Formula, Method, Work of separation W_sep [J m⁻²], Shortest nearest-neighbor distance across the interface [Å], Interface dipole [eV]
Zr3GeO8(101) grown on arsenic telluride (001), r2SCAN+rVV10, 0.512, 1.93, -0.662